[PBEsol] Mo4Se7S, neutral vacant selenium site (VSe) (site 1 of 3) in a sheet, simulation box of 36 atoms: distance between the outermost atomic planes = 3.404 Å, average outward breathing displacement of the defect's nearest neighbours = -0.021 Å, maximum displacement of a host atom from its unrelaxed position = 0.102 Å
[PBE] MgZnCl4, zinc-site copper (CuZn) in a sheet, dopant: Cu, 16.7%: distance between the outermost atomic planes = 2.832 Å, ⟨d⟩ from the doped site to its 6 NNs = 2.480 Å, per-atom area change ΔA/A0 = -0.093 %
[PBEsol] iron dibromide, iron-site copper (CuFe) in a sheet, dopant: Cu, 25%: distance between the outermost atomic planes = 3.032 Å, ⟨d⟩ from the doped site to its 6 NNs = 2.586 Å, per-atom area change ΔA/A0 = 1.541 %
[PBE] TiSe2, neutral Ti vacancy in a sheet, 36-atom cell: distance between the outermost atomic planes = 3.123 Å, average outward breathing displacement of the defect's nearest neighbours = 0.061 Å, maximum displacement of a host atom from its unrelaxed position = 0.083 Å
[r2SCAN] platinum ditelluride, tellurium-site phosphorus (PTe) in a sheet, dopant: P, 4.17%: distance between the outermost atomic planes = 2.909 Å, ⟨d⟩ from the doped site to its 3 NNs = 2.384 Å, per-atom area change ΔA/A0 = -0.480 %
[PBEsol] Ge2SSe, neutral vacant sulfur site (VS) in a sheet, simulation box of 36 atoms: distance between the outermost atomic planes = 2.646 Å, average outward breathing displacement of the defect's nearest neighbours = -0.388 Å, maximum displacement of a host atom from its unrelaxed position = 0.608 Å
[PBE] Ge4Te3Se, tellurium-site antimony (SbTe) (site 2 of 2) in a sheet, dopant: Sb, 16.7% (remark: doubtful: the k-mesh, or the interpolation on it, may be too coarse): distance between the outermost atomic planes = 3.284 Å, ⟨d⟩ from the doped site to its 5 NNs = 2.928 Å, per-atom area change ΔA/A0 = -2.705 %
[PBEsol] HfZrO3Te, neutral vacant zirconium site (VZr) in a sheet, simulation box of 24 atoms: distance between the outermost atomic planes = 5.770 Å, average outward breathing displacement of the defect's nearest neighbours = 0.133 Å, maximum displacement of a host atom from its unrelaxed position = 0.239 Å
[PBEsol] Bi3SbSe2Te4, neutral antisite tellurium on the bismuth sublattice (TeBi) (site 2 of 3) in a sheet, simulation box of 20 atoms: distance between the outermost atomic planes = 7.351 Å, average outward breathing displacement of the defect's nearest neighbours = -0.078 Å, maximum displacement of a host atom from its unrelaxed position = 0.123 Å
[PBEsol] ScTeCl, Si substituting for Sc in a sheet, under +1% of biaxial strain in its plane, 8.33% Si: distance between the outermost atomic planes = 3.250 Å, ⟨d⟩ from the doped site to its 6 NNs = 2.986 Å, per-atom area change ΔA/A0 = 0.000 %
[PBE] GeCr2SiSe6, neutral vacant chromium site (VCr) in a sheet, simulation box of 30 atoms: distance between the outermost atomic planes = 3.581 Å, average outward breathing displacement of the defect's nearest neighbours = 0.232 Å, maximum displacement of a host atom from its unrelaxed position = 0.249 Å
[PBEsol] NbW2S3Se3, neutral vacant tungsten site (VW) (site 2 of 2) in a sheet, simulation box of 27 atoms: distance between the outermost atomic planes = 3.515 Å, average outward breathing displacement of the defect's nearest neighbours = -0.027 Å, maximum displacement of a host atom from its unrelaxed position = 0.105 Å
[PBE] In2SeS, selenium-site antimony (SbSe) in a sheet, dopant: Sb, 25%: distance between the outermost atomic planes = 5.798 Å, ⟨d⟩ from the doped site to its 3 NNs = 2.875 Å, per-atom area change ΔA/A0 = -1.032 %
[LDA] chromium(III) oxide chloride, chlorine-site selenium (SeCl) in a sheet, dopant: Se, 12.5%: distance between the outermost atomic planes = 5.105 Å, ⟨d⟩ from the doped site to its 2 NNs = 2.298 Å, per-atom area change ΔA/A0 = -0.139 %
[PBE] WSSe, neutral vacant selenium site (VSe) (site 3 of 3) in a sheet, simulation box of 27 atoms: distance between the outermost atomic planes = 3.423 Å, average outward breathing displacement of the defect's nearest neighbours = -0.042 Å, maximum displacement of a host atom from its unrelaxed position = 0.113 Å
[PBEsol] Cd2AsPSe6, neutral antisite selenium on the cadmium sublattice (SeCd) (site 2 of 2) in a sheet, simulation box of 30 atoms: distance between the outermost atomic planes = 3.711 Å, average outward breathing displacement of the defect's nearest neighbours = 0.091 Å, maximum displacement of a host atom from its unrelaxed position = 0.646 Å
[PBE] SnSSe, neutral vacant sulfur site (VS) in a sheet, simulation box of 36 atoms: distance between the outermost atomic planes = 3.523 Å, average outward breathing displacement of the defect's nearest neighbours = 0.150 Å, maximum displacement of a host atom from its unrelaxed position = 0.554 Å
[PBE] Sb4S3Te3, neutral vacant tellurium site (VTe) (site 2 of 3) in a sheet, simulation box of 20 atoms: distance between the outermost atomic planes = 7.158 Å, average outward breathing displacement of the defect's nearest neighbours = -0.125 Å, maximum displacement of a host atom from its unrelaxed position = 0.515 Å
[PBE+D3(BJ)] Fe2AsI in P4mm, free-standing 2D crystal, 4-layer-thick film (remark: doubtful): distance between the outermost atomic planes = 21.91 Å, average interlayer spacing = 6.081 Å
[PBEsol] TiZrPTe2, neutral vacant tellurium site (VTe) (next to 3 Ti) in a sheet, simulation box of 35 atoms: distance between the outermost atomic planes = 6.490 Å, average outward breathing displacement of the defect's nearest neighbours = 0.178 Å, maximum displacement of a host atom from its unrelaxed position = 0.193 Å
[PBE] PtSeTe, neutral antisite selenium on the platinum sublattice (SePt) (site 3 of 3) in a sheet, simulation box of 36 atoms: distance between the outermost atomic planes = 14.09 Å, average outward breathing displacement of the defect's nearest neighbours = 0.184 Å, maximum displacement of a host atom from its unrelaxed position = 0.243 Å
[rev-vdW-DF2] GeSb2Se4, selenium-site arsenic (AsSe) (next to 3 Sb) in a sheet, biaxial strain ε∥ = +2.4%, As doping level 6.25%: distance between the outermost atomic planes = 10.35 Å, ⟨d⟩ from the doped site to its 3 NNs = 2.765 Å, per-atom area change ΔA/A0 = 0.000 %
[PBEsol] BiSbSe2Te, neutral vacant antimony site (VSb) in a sheet, simulation box of 20 atoms: distance between the outermost atomic planes = 7.308 Å, average outward breathing displacement of the defect's nearest neighbours = -0.046 Å, maximum displacement of a host atom from its unrelaxed position = 0.301 Å
[PBEsol] LuTlPI, iodine-site sulfur (SI) in a sheet, dopant: S, 25%: distance between the outermost atomic planes = 5.170 Å, ⟨d⟩ from the doped site to its 3 NNs = 2.586 Å, per-atom area change ΔA/A0 = -0.574 %
[LDA] tungsten(IV) selenide, tungsten-site niobium (NbW) in a sheet, dopant: Nb, 6.25%: distance between the outermost atomic planes = 3.354 Å, ⟨d⟩ from the doped site to its 6 NNs = 2.547 Å, per-atom area change ΔA/A0 = 0.406 %
[PBEsol] tantalum disulphide, tantalum-site niobium (NbTa) in a sheet, dopant: Nb, 14.3%: distance between the outermost atomic planes = 3.152 Å, ⟨d⟩ from the doped site to its 6 NNs = 2.489 Å, per-atom area change ΔA/A0 = 0.226 %
[r2SCAN] V2Cl3Br3, chlorine-site sulfur (S_Cl) in a sheet, dopant: S, 16.7%: distance between the outermost atomic planes = 3.036 Å, ⟨d⟩ from the doped site to its 2 NNs = 2.226 Å
[r2SCAN] yttrium monochloride, chlorine-site sulfur (SCl) in a sheet, dopant: S, 25%: distance between the outermost atomic planes = 6.136 Å, ⟨d⟩ from the doped site to its 3 NNs = 2.603 Å, per-atom area change ΔA/A0 = 7.032 %
[r2SCAN] TaMoS4, neutral antisite tantalum on the molybdenum sublattice (TaMo) in a sheet, simulation box of 36 atoms: distance between the outermost atomic planes = 3.132 Å, average outward breathing displacement of the defect's nearest neighbours = 0.030 Å, maximum displacement of a host atom from its unrelaxed position = 0.090 Å
[PBEsol] CoCrS2Br2, neutral antisite bromine on the sulfur sublattice (BrS) (site 2 of 2) in a sheet, simulation box of 36 atoms: distance between the outermost atomic planes = 5.549 Å, average outward breathing displacement of the defect's nearest neighbours = 0.085 Å, maximum displacement of a host atom from its unrelaxed position = 0.201 Å
[PBE] gallium monosulfide, sulfur-site arsenic (AsS) in a sheet, biaxial strain ε∥ = +1.2%, As doping level 5.56%: distance between the outermost atomic planes = 4.715 Å, ⟨d⟩ from the doped site to its 3 NNs = 2.423 Å, per-atom area change ΔA/A0 = 0.000 %
[LDA] tungsten(IV) sulfide, neutral vacant tungsten site (VW) in a sheet, simulation box of 36 atoms: distance between the outermost atomic planes = 3.116 Å, average outward breathing displacement of the defect's nearest neighbours = 0.022 Å, maximum displacement of a host atom from its unrelaxed position = 0.050 Å